{"formula": "VMnGa", "sg": "I4mm, No. 107", "case": "-1.5% uniaxial strain along [001]", "xc": "HSE06 hybrid DFT", "remark": "without LO-TO splitting", "maximum zone-center phonon frequency (no LO-TO splitting) [cm⁻¹]": 401}
{"formula": "In2SnSe", "sg": "I-42d, No. 122", "xc": "DFT (PBEsol)", "remark": "without LO-TO splitting", "maximum zone-center phonon frequency (no LO-TO splitting) [cm⁻¹]": 190}
{"formula": "NbPd4", "sg": "I4/m, No. 87", "case": "-1.5% biaxial strain in the (001) plane, other dimensions held", "xc": "DFT (PBEsol)", "remark": "without LO-TO splitting", "maximum zone-center phonon frequency (no LO-TO splitting) [cm⁻¹]": 217}
{"formula": "RbCl2F", "sg": "P4/mmm, No. 123", "case": "+1% uniaxial strain along [100]", "xc": "HSE06 hybrid DFT", "remark": "without LO-TO splitting", "maximum zone-center phonon frequency (no LO-TO splitting) [cm⁻¹]": 496}
{"formula": "Sb3AsNb4O16", "sg": "P1, No. 1", "xc": "MACE-MPA-0 (machine-learned potential)", "remark": "without LO-TO splitting", "maximum zone-center phonon frequency (no LO-TO splitting) [cm⁻¹]": 868}
{"formula": "rhombohedral double perovskite Ba2BiTaO6", "xc": "DFT (PBEsol)", "remark": "without LO-TO splitting", "maximum zone-center phonon frequency (no LO-TO splitting) [cm⁻¹]": 761}
{"formula": "BiSb3", "sg": "R-3m", "xc": "HISS", "remark": "without LO-TO splitting", "maximum zone-center phonon frequency (no LO-TO splitting) [cm⁻¹]": 169}
{"formula": "LaPtGa2Al", "sg": "Imm2, No. 44", "xc": "DFT (PBEsol)", "remark": "without LO-TO splitting", "maximum zone-center phonon frequency (no LO-TO splitting) [cm⁻¹]": 327}
{"formula": "AgCu2AsTe4", "sg": "I-42m, No. 121", "case": "-0.8% biaxial strain in the (001) plane", "xc": "DFT (PBEsol)", "remark": "without LO-TO splitting", "maximum zone-center phonon frequency (no LO-TO splitting) [cm⁻¹]": 195}
{"formula": "V6IrNi", "sg": "Pm-3, No. 200", "xc": "DFT (PBEsol)", "remark": "doubtful: two programs disagree under PBEsol; without LO-TO splitting", "maximum zone-center phonon frequency (no LO-TO splitting) [cm⁻¹]": 330}
{"formula": "SnPtGe", "sg": "F-43m, No. 216", "xc": "DFT-LDA", "remark": "without LO-TO splitting", "maximum zone-center phonon frequency (no LO-TO splitting) [cm⁻¹]": 161}
{"formula": "ZrAu2", "sg": "I4/mmm, No. 139", "xc": "r2SCAN meta-GGA", "remark": "without LO-TO splitting", "maximum zone-center phonon frequency (no LO-TO splitting) [cm⁻¹]": 185}